Relaxed structures from a DFT study of Co on Ga's site at the threading edge (a-type) dislocation in GaN (P63mc)

They can include metastable forms and reference structures, such as a clean host or a free molecule. Learned potentials proposed many of the starting structures, and made any amorphous part.

The defect in the dipole's cell (CoGa339N340, net moment 4 μB), relaxed in r2SCAN:
680
Lattice="27.1075 0 -0.0001 1.6682 27.6389 -0.0003 0 0 10.3674" pbc="T T T"
Ga 19.481 0.189 0.002
Ga 22.837 0.228 0.001
Ga 16.121 0.28 0.002
Ga 26.237 0.38 0.001
Ga 12.717 0.48 0.002
Ga 2.539 0.553 0.001
Ga 5.941 0.693 0.001
Ga 9.314 0.666 0.001
Ga 17.839 2.934 -0.001
Ga 7.633 3.456 0
Ga 1.456 17.227 -0.001
Ga 13.756 17.235 0
Ga 4.514 17.374 -0.001
Ga 7.612 17.426 -0.001
Ga 10.705 17.378 0
Co 21.158 19.323 0.026
Ga 23.82 19.73 0
Ga 18.488 19.752 0.001
Ga 26.857 19.94 0
Ga 15.452 19.962 0.001
Ga 2.867 20.085 0
Ga 12.346 20.101 0.001
Ga 6.027 20.167 0
Ga 9.195 20.173 0
Ga 21.131 22.279 0.042
Ga 17.561 22.564 -0.001
Ga 28.113 22.72 -0.001
Ga 14.191 22.763 0
Ga 4.326 22.85 -0.001
Ga 7.614 22.906 0
Ga 10.892 22.877 0
Ga 19.44 25.122 0.007
Ga 22.842 25.098 0.007
Ga 16.009 25.343 0.003
Ga 26.279 25.282 0.003
Ga 2.575 25.457 0.001
Ga 12.622 25.531 0.001
Ga 5.945 25.587 0
Ga 9.281 25.617 0.001
N 21.16 19.409 1.79
N 18.024 8.423 1.946
N 21.157 8.377 1.945
N 24.296 8.428 1.945
N 14.928 8.561 1.946
N 27.401 8.573 1.944
N 3.316 8.799 1.935
N 11.912 8.776 1.938
N 6.132 9.197 1.887
N 9.094 9.175 1.89
N 19.624 11.17 1.936
N 22.692 11.17 1.935
N 16.584 11.304 1.938
N 25.737 11.304 1.937
N 1.623 11.538 1.937
N 13.596 11.529 1.939
N 4.558 11.831 1.922
N 10.665 11.817 1.924
N 7.616 11.943 1.918
N 21.157 13.912 1.92
N 18.142 14.028 1.928
N 24.175 14.02 1.926
N 15.176 14.288 1.938
N 27.145 14.284 1.936
N 3.017 14.526 1.934
N 12.201 14.523 1.935
N 6.069 14.661 1.932
N 9.157 14.659 1.933
N 19.674 16.706 1.906
N 22.64 16.692 1.904
N 16.755 17.041 1.935
N 25.56 17.024 1.933
N 1.451 17.246 1.939
N 13.761 17.255 1.941
N 4.51 17.385 1.94
N 7.612 17.434 1.941
N 10.709 17.39 1.941
N 18.433 19.781 1.936
N 23.878 19.761 1.934
N 15.429 19.976 1.942
N 26.881 19.951 1.94
N 2.876 20.087 1.945
N 12.337 20.106 1.947
N 6.029 20.165 1.947
N 9.193 20.173 1.948
N 19.481 0.165 1.969
N 22.834 0.199 1.968
N 16.125 0.252 1.97
N 26.235 0.344 1.965
N 12.722 0.448 1.969
N 2.537 0.519 1.966
N 9.315 0.644 1.972
N 5.941 0.67 1.971
N 17.84 2.914 1.963
N 21.152 2.886 1.962
N 24.482 2.945 1.962
N 14.499 3.03 1.965
N 0.75 3.084 1.962
N 11.096 3.233 1.97
N 4.168 3.272 1.968
N 7.634 3.445 1.983
N 19.527 5.622 1.956
N 22.786 5.629 1.955
N 16.264 5.694 1.958
N 26.067 5.715 1.957
N 12.962 5.846 1.963
N 2.286 5.877 1.961
N 9.559 6.12 1.975
N 5.702 6.151 1.973
N 21.135 22.283 2.01
N 17.556 22.541 1.968
N 24.733 22.508 1.965
N 14.185 22.746 1.961
N 28.119 22.698 1.958
N 4.328 22.832 1.957
N 7.613 22.891 1.957
N 10.889 22.863 1.958
N 19.442 25.099 1.979
N 22.842 25.075 1.978
N 26.279 25.249 1.967
N 16.012 25.313 1.969
N 2.574 25.425 1.963
N 12.624 25.507 1.966
N 5.943 25.563 1.963
N 9.28 25.596 1.965
Ga 19.706 18.504 2.546
Ga 22.605 18.486 2.544
Ga 19.49 2.017 2.593
Ga 22.826 2.048 2.592
Ga 16.149 2.103 2.593
Ga 26.198 2.182 2.593
Ga 12.76 2.295 2.595
Ga 2.495 2.358 2.595
Ga 5.926 2.53 2.598
Ga 9.335 2.505 2.599
Ga 21.157 4.728 2.591
Ga 17.878 4.757 2.591
Ga 24.445 4.785 2.59
Ga 0.661 4.919 2.591
Ga 14.578 4.873 2.591
Ga 4.055 5.111 2.595
Ga 11.203 5.074 2.597
Ga 7.644 5.312 2.635
Ga 16.429 7.533 2.592
Ga 19.576 7.462 2.591
Ga 22.741 7.468 2.59
Ga 25.897 7.552 2.591
Ga 1.899 7.7 2.592
Ga 13.33 7.674 2.593
Ga 4.909 7.912 2.592
Ga 10.318 7.888 2.594
Ga 21.158 10.21 2.589
Ga 18.066 10.258 2.59
Ga 24.253 10.262 2.589
Ga 15.019 10.402 2.591
Ga 27.307 10.412 2.589
Ga 3.194 10.64 2.586
Ga 12.029 10.622 2.587
Ga 6.111 10.985 2.586
Ga 9.112 10.97 2.587
Ga 19.621 12.992 2.584
Ga 22.693 12.99 2.584
Ga 16.588 13.137 2.587
Ga 25.732 13.135 2.586
Ga 1.603 13.381 2.586
Ga 13.614 13.376 2.587
Ga 4.577 13.642 2.588
Ga 10.644 13.632 2.589
Ga 7.613 13.743 2.588
Ga 21.154 15.713 2.573
Ga 18.125 15.846 2.578
Ga 24.189 15.835 2.577
Ga 15.188 16.134 2.586
Ga 27.13 16.127 2.585
Ga 3.018 16.353 2.589
Ga 12.198 16.352 2.59
Ga 6.072 16.48 2.59
Ga 9.15 16.479 2.59
Ga 16.856 18.885 2.588
Ga 25.453 18.864 2.587
Ga 1.366 19.079 2.589
Ga 13.842 19.091 2.59
Ga 4.472 19.214 2.589
Ga 10.747 19.22 2.59
Ga 7.612 19.262 2.59
Ga 19.19 21.509 2.586
Ga 23.099 21.482 2.587
Ga 15.797 21.782 2.584
Ga 26.499 21.752 2.582
Ga 2.709 21.91 2.586
Ga 12.501 21.933 2.587
Ga 5.985 21.996 2.588
Ga 9.241 22.004 2.589
Ga 21.138 24.165 2.592
Ga 24.608 24.337 2.59
Ga 17.674 24.375 2.591
Ga 28.024 24.525 2.59
Ga 14.272 24.58 2.591
Ga 4.287 24.666 2.59
Ga 7.617 24.728 2.591
Ga 10.931 24.7 2.591
Ga 22.828 26.939 2.593
Ga 19.459 26.965 2.593
Ga 26.234 27.087 2.593
Ga 16.052 27.158 2.594
Ga 2.536 27.26 2.593
Ga 5.933 27.407 2.593
Ga 9.29 27.444 2.593
Ga 12.651 27.354 2.594
Ga 7.607 8.458 2.717
N 21.158 4.744 4.548
N 17.881 4.772 4.55
N 24.443 4.804 4.548
N 0.655 4.941 4.55
N 16.436 7.529 4.537
N 19.578 7.462 4.538
N 22.74 7.47 4.538
N 25.89 7.55 4.535
N 1.88 7.689 4.531
N 13.348 7.661 4.534
N 4.872 7.886 4.521
N 10.351 7.861 4.524
N 7.604 8.161 4.51
N 18.061 10.246 4.531
N 21.158 10.202 4.53
N 24.257 10.252 4.53
N 15.011 10.382 4.532
N 27.315 10.394 4.53
N 3.203 10.62 4.526
N 12.019 10.599 4.529
N 6.126 10.943 4.503
N 9.097 10.925 4.506
N 19.613 12.977 4.521
N 22.7 12.977 4.521
N 16.57 13.115 4.526
N 25.749 13.114 4.524
N 1.621 13.359 4.529
N 13.596 13.351 4.53
N 4.592 13.619 4.521
N 10.628 13.607 4.523
N 7.612 13.721 4.518
N 21.153 15.693 4.501
N 18.104 15.82 4.51
N 24.21 15.809 4.508
N 15.176 16.109 4.53
N 27.143 16.104 4.528
N 3.03 16.335 4.53
N 12.187 16.333 4.532
N 6.077 16.466 4.53
N 9.146 16.465 4.53
N 22.632 18.447 4.457
N 19.679 18.465 4.46
N 25.45 18.841 4.526
N 16.86 18.86 4.529
N 1.365 19.067 4.537
N 13.844 19.076 4.538
N 4.473 19.209 4.538
N 10.747 19.212 4.539
N 7.612 19.258 4.539
N 2.704 21.922 4.55
N 5.984 22.007 4.548
N 9.243 22.013 4.549
N 19.49 2.039 4.557
N 16.146 2.128 4.558
N 22.828 2.073 4.555
N 26.199 2.214 4.554
N 12.757 2.324 4.561
N 2.496 2.392 4.559
N 9.331 2.528 4.569
N 5.928 2.554 4.569
N 14.583 4.89 4.552
N 4.05 5.136 4.559
N 11.207 5.099 4.561
N 7.639 5.323 4.594
N 19.206 21.522 4.568
N 23.077 21.495 4.567
N 15.806 21.79 4.556
N 26.488 21.762 4.554
N 12.506 21.941 4.551
N 21.137 24.189 4.574
N 17.673 24.405 4.562
N 24.606 24.368 4.561
N 14.271 24.605 4.557
N 28.023 24.555 4.555
N 4.289 24.691 4.554
N 7.618 24.749 4.554
N 10.931 24.72 4.555
N 19.456 26.99 4.564
N 22.83 26.965 4.563
N 26.236 27.121 4.557
N 16.048 27.189 4.56
N 2.538 27.295 4.556
N 5.936 27.435 4.559
N 12.647 27.381 4.561
N 9.29 27.468 4.56
Ga 19.481 0.191 5.186
Ga 22.838 0.23 5.185
Ga 16.12 0.282 5.186
Ga 26.237 0.38 5.185
Ga 12.717 0.48 5.186
Ga 2.539 0.553 5.185
Ga 5.941 0.693 5.185
Ga 9.314 0.666 5.185
Ga 17.839 2.935 5.183
Ga 21.154 2.907 5.183
Ga 24.484 2.971 5.182
Ga 0.75 3.115 5.181
Ga 14.497 3.056 5.182
Ga 4.169 3.307 5.181
Ga 11.094 3.264 5.182
Ga 7.633 3.456 5.184
Ga 19.529 5.631 5.18
Ga 22.786 5.64 5.179
Ga 16.268 5.703 5.178
Ga 26.063 5.727 5.177
Ga 2.279 5.89 5.172
Ga 12.968 5.856 5.174
Ga 9.556 6.144 5.171
Ga 5.705 6.18 5.17
Ga 18.025 8.416 5.181
Ga 21.157 8.374 5.18
Ga 24.295 8.423 5.18
Ga 14.932 8.546 5.182
Ga 27.398 8.56 5.18
Ga 3.307 8.778 5.179
Ga 11.919 8.753 5.181
Ga 6.162 9.14 5.158
Ga 9.06 9.117 5.16
Ga 19.62 11.158 5.18
Ga 22.696 11.158 5.179
Ga 16.574 11.285 5.181
Ga 25.747 11.287 5.18
Ga 1.633 11.515 5.177
Ga 13.585 11.505 5.179
Ga 4.578 11.803 5.174
Ga 10.645 11.788 5.175
Ga 7.615 11.918 5.173
Ga 21.156 13.894 5.176
Ga 18.127 14.006 5.179
Ga 24.19 13.998 5.178
Ga 15.158 14.263 5.178
Ga 27.162 14.26 5.177
Ga 3.034 14.504 5.18
Ga 12.183 14.499 5.18
Ga 6.076 14.645 5.179
Ga 9.149 14.643 5.18
Ga 19.658 16.668 5.167
Ga 22.655 16.656 5.166
Ga 16.743 17.016 5.18
Ga 25.572 17.001 5.179
Ga 1.459 17.227 5.183
Ga 13.752 17.235 5.183
Ga 4.516 17.375 5.183
Ga 7.612 17.426 5.183
Ga 10.704 17.378 5.184
Ga 23.857 19.73 5.176
Ga 18.454 19.75 5.178
Ga 26.867 19.939 5.186
Ga 15.442 19.961 5.187
Ga 2.871 20.085 5.184
Ga 12.342 20.102 5.185
Ga 6.028 20.168 5.184
Ga 9.194 20.174 5.184
Ga 21.128 22.327 5.231
Ga 24.724 22.532 5.191
Ga 17.561 22.565 5.192
Ga 28.113 22.721 5.184
Ga 14.191 22.763 5.184
Ga 4.326 22.851 5.183
Ga 7.614 22.907 5.183
Ga 10.892 22.878 5.184
Ga 19.436 25.13 5.192
Ga 22.845 25.106 5.192
Ga 16.009 25.343 5.188
Ga 26.279 25.282 5.188
Ga 2.575 25.457 5.185
Ga 12.622 25.531 5.185
Ga 5.945 25.588 5.184
Ga 9.281 25.617 5.185
Ga 21.161 19.18 5.296
N 26.235 0.344 7.148
N 2.537 0.519 7.149
N 17.839 2.915 7.147
N 21.152 2.887 7.145
N 24.483 2.946 7.145
N 14.499 3.031 7.149
N 0.75 3.084 7.146
N 19.527 5.622 7.14
N 22.786 5.629 7.139
N 16.264 5.694 7.142
N 26.067 5.715 7.141
N 12.962 5.847 7.147
N 2.286 5.877 7.145
N 18.024 8.424 7.13
N 21.157 8.378 7.129
N 24.295 8.429 7.129
N 14.929 8.561 7.13
N 27.401 8.573 7.128
N 3.316 8.799 7.119
N 11.912 8.776 7.122
N 6.133 9.196 7.07
N 9.094 9.175 7.074
N 19.624 11.172 7.119
N 22.692 11.171 7.119
N 16.585 11.305 7.122
N 25.737 11.305 7.121
N 1.623 11.538 7.121
N 13.596 11.529 7.122
N 4.558 11.831 7.105
N 10.665 11.817 7.107
N 7.616 11.943 7.102
N 21.157 13.915 7.104
N 18.143 14.031 7.112
N 24.175 14.022 7.111
N 15.175 14.287 7.122
N 27.145 14.283 7.12
N 3.018 14.526 7.118
N 12.2 14.523 7.119
N 6.069 14.661 7.116
N 9.157 14.659 7.117
N 19.673 16.711 7.084
N 22.641 16.696 7.082
N 16.753 17.04 7.121
N 25.562 17.023 7.119
N 1.452 17.245 7.123
N 13.76 17.255 7.125
N 4.511 17.385 7.124
N 7.612 17.434 7.125
N 10.709 17.39 7.125
N 21.163 19.475 7.083
N 18.42 19.779 7.106
N 23.893 19.757 7.103
N 26.885 19.949 7.125
N 15.425 19.974 7.128
N 2.878 20.087 7.129
N 12.335 20.106 7.131
N 6.029 20.165 7.131
N 9.192 20.173 7.132
N 14.186 22.746 7.144
N 28.118 22.698 7.142
N 4.328 22.832 7.141
N 7.613 22.891 7.141
N 10.889 22.863 7.142
N 2.574 25.425 7.146
N 12.624 25.507 7.15
N 5.943 25.563 7.147
N 9.28 25.596 7.149
N 19.481 0.167 7.153
N 22.835 0.201 7.152
N 16.124 0.254 7.153
N 12.722 0.448 7.152
N 9.315 0.644 7.156
N 5.941 0.67 7.155
N 11.096 3.233 7.153
N 4.168 3.272 7.152
N 7.634 3.445 7.166
N 9.559 6.12 7.158
N 5.702 6.151 7.156
N 21.132 22.311 7.186
N 17.559 22.54 7.153
N 24.727 22.505 7.152
N 19.44 25.105 7.163
N 22.843 25.08 7.163
N 26.278 25.248 7.151
N 16.012 25.313 7.153
Ga 19.708 18.518 7.738
Ga 22.606 18.498 7.737
Ga 19.49 2.018 7.777
Ga 22.826 2.049 7.776
Ga 16.148 2.104 7.777
Ga 26.198 2.182 7.777
Ga 12.76 2.295 7.779
Ga 2.495 2.358 7.779
Ga 5.926 2.53 7.782
Ga 9.335 2.505 7.782
Ga 21.157 4.729 7.774
Ga 17.878 4.758 7.775
Ga 24.445 4.786 7.774
Ga 0.661 4.919 7.774
Ga 14.578 4.873 7.775
Ga 4.055 5.111 7.779
Ga 11.203 5.074 7.78
Ga 7.644 5.312 7.819
Ga 16.429 7.534 7.776
Ga 19.576 7.462 7.775
Ga 22.741 7.468 7.774
Ga 25.897 7.552 7.775
Ga 1.899 7.7 7.776
Ga 13.33 7.675 7.777
Ga 4.909 7.912 7.775
Ga 10.318 7.888 7.778
Ga 21.158 10.21 7.772
Ga 18.067 10.259 7.774
Ga 24.252 10.263 7.773
Ga 15.019 10.402 7.775
Ga 27.307 10.412 7.773
Ga 3.194 10.64 7.77
Ga 12.029 10.622 7.771
Ga 6.111 10.985 7.769
Ga 9.112 10.97 7.771
Ga 19.621 12.993 7.768
Ga 22.693 12.992 7.768
Ga 16.589 13.138 7.771
Ga 25.732 13.136 7.77
Ga 1.604 13.381 7.77
Ga 13.614 13.375 7.771
Ga 4.577 13.642 7.772
Ga 10.644 13.632 7.773
Ga 7.613 13.743 7.772
Ga 21.154 15.72 7.757
Ga 24.186 15.838 7.767
Ga 18.129 15.85 7.767
Ga 15.188 16.133 7.771
Ga 27.131 16.126 7.77
Ga 3.019 16.353 7.773
Ga 12.198 16.352 7.774
Ga 6.072 16.48 7.774
Ga 9.15 16.479 7.774
Ga 16.858 18.885 7.776
Ga 25.453 18.864 7.775
Ga 1.368 19.079 7.774
Ga 13.841 19.091 7.775
Ga 4.473 19.214 7.773
Ga 10.747 19.22 7.774
Ga 7.612 19.262 7.774
Ga 19.208 21.495 7.76
Ga 23.074 21.463 7.759
Ga 15.8 21.781 7.767
Ga 26.495 21.75 7.765
Ga 2.708 21.91 7.77
Ga 12.501 21.933 7.771
Ga 5.985 21.996 7.772
Ga 9.241 22.004 7.772
Ga 21.138 24.175 7.784
Ga 24.605 24.334 7.775
Ga 17.675 24.374 7.776
Ga 28.023 24.525 7.774
Ga 14.272 24.58 7.775
Ga 4.287 24.666 7.774
Ga 7.617 24.728 7.775
Ga 10.931 24.7 7.775
Ga 22.829 26.942 7.778
Ga 19.458 26.968 7.778
Ga 26.234 27.086 7.777
Ga 16.052 27.157 7.777
Ga 2.536 27.26 7.777
Ga 5.933 27.407 7.777
Ga 9.29 27.444 7.777
Ga 12.651 27.354 7.777
Ga 7.607 8.458 7.901
N 22.619 18.437 9.644
N 19.69 18.454 9.646
N 19.49 2.038 9.741
N 16.147 2.127 9.742
N 22.828 2.072 9.739
N 26.199 2.214 9.738
N 12.757 2.324 9.744
N 2.496 2.392 9.742
N 21.157 4.743 9.732
N 17.881 4.772 9.733
N 24.443 4.804 9.732
N 0.655 4.941 9.733
N 14.583 4.89 9.736
N 4.05 5.136 9.743
N 11.207 5.099 9.745
N 16.436 7.529 9.721
N 19.578 7.462 9.722
N 22.74 7.47 9.721
N 25.89 7.55 9.719
N 1.879 7.689 9.714
N 13.349 7.661 9.717
N 4.872 7.886 9.704
N 10.351 7.861 9.708
N 7.604 8.161 9.693
N 18.061 10.245 9.715
N 21.158 10.201 9.714
N 24.257 10.252 9.714
N 15.012 10.383 9.716
N 27.314 10.395 9.714
N 3.202 10.62 9.71
N 12.02 10.6 9.713
N 6.126 10.943 9.687
N 9.097 10.925 9.69
N 19.613 12.975 9.705
N 22.699 12.975 9.704
N 16.572 13.115 9.71
N 25.748 13.115 9.708
N 1.619 13.359 9.713
N 13.598 13.352 9.714
N 4.592 13.62 9.705
N 10.629 13.607 9.707
N 7.612 13.722 9.702
N 21.153 15.689 9.683
N 18.115 15.821 9.699
N 24.199 15.811 9.697
N 15.181 16.111 9.715
N 27.138 16.106 9.713
N 3.027 16.336 9.714
N 12.189 16.333 9.716
N 6.076 16.467 9.713
N 9.146 16.465 9.714
N 25.431 18.847 9.717
N 16.879 18.865 9.719
N 1.358 19.067 9.722
N 13.85 19.076 9.723
N 4.471 19.209 9.722
N 10.749 19.212 9.723
N 7.612 19.258 9.723
N 19.195 21.528 9.745
N 23.085 21.501 9.743
N 15.804 21.791 9.739
N 26.49 21.764 9.737
N 2.704 21.922 9.733
N 12.506 21.941 9.735
N 5.984 22.006 9.732
N 9.243 22.013 9.732
N 17.672 24.407 9.746
N 24.607 24.37 9.745
N 14.271 24.605 9.741
N 28.023 24.555 9.738
N 4.289 24.691 9.737
N 7.618 24.749 9.738
N 10.931 24.72 9.739
N 19.457 26.987 9.749
N 22.829 26.961 9.748
N 26.236 27.121 9.741
N 16.048 27.189 9.744
N 2.538 27.295 9.74
N 5.936 27.435 9.743
N 12.647 27.381 9.745
N 9.29 27.468 9.744
N 9.331 2.528 9.753
N 5.928 2.554 9.752
N 7.639 5.323 9.777
N 21.137 24.171 9.767
Ga 6.162 9.14 10.341
Ga 9.06 9.117 10.344
Ga 21.154 2.906 10.366
Ga 24.484 2.971 10.365
Ga 0.75 3.115 10.365
Ga 14.498 3.056 10.366
Ga 4.169 3.307 10.365
Ga 11.094 3.264 10.366
Ga 19.529 5.631 10.363
Ga 22.785 5.64 10.363
Ga 16.268 5.702 10.362
Ga 26.063 5.727 10.36
Ga 2.279 5.89 10.356
Ga 12.969 5.856 10.358
Ga 9.556 6.144 10.354
Ga 5.704 6.18 10.353
Ga 18.025 8.416 10.365
Ga 21.157 8.374 10.364
Ga 24.295 8.423 10.363
Ga 14.932 8.546 10.365
Ga 27.397 8.56 10.364
Ga 3.307 8.778 10.362
Ga 11.919 8.753 10.364
Ga 19.62 11.157 10.363
Ga 22.696 11.157 10.363
Ga 16.575 11.286 10.364
Ga 25.747 11.288 10.363
Ga 1.633 11.516 10.361
Ga 13.586 11.506 10.362
Ga 4.577 11.803 10.358
Ga 10.645 11.788 10.359
Ga 7.615 11.918 10.357
Ga 21.156 13.895 10.357
Ga 18.13 14.009 10.361
Ga 24.187 14.001 10.36
Ga 15.161 14.264 10.361
Ga 27.159 14.262 10.36
Ga 3.033 14.505 10.363
Ga 12.184 14.5 10.364
Ga 6.076 14.646 10.363
Ga 9.149 14.643 10.364
Ga 19.676 16.686 10.352
Ga 22.638 16.674 10.351
Ga 16.753 17.017 10.36
Ga 25.562 17.002 10.359
Ga 24.724 22.53 10.365
